Computed values

formula; system; method; remark; common logarithm of the forward reaction rate coefficient (per second, from the adsorbed state) at 250 °C
a-SiO2 (4.1 OH/nm²); "reaction O-[C3H9Si]* + Ta(NMe2)5 → O-Ta(NMe2)4* + [C3H9Si]NMe2 (Ta(NMe2)5 = pentakis(dimethylamido)tantalum) at a full inhibitor layer of (dimethylamino)trimethylsilane (bound by SiMe3(NMe2) + H* → SiC3H9* + C2H7N; 2.8 per nm²), supercell area 1.45 nm², p_gas = 10 Pa"; transition-state theory on optB88-vdW//r²SCAN+rVV10; "not checked against measurements; from a constrained structure, not a true saddle; one patch of a glass that a learned potential made; the slab has a lower form; with estimated vibrations"; -21.2